First-principles data

formula	symmetry	functional	energy relative to the hcp structure [meV/atom]
Kr	Im-3m	r2SCAN+D3(BJ)-ATM+SOC	5.98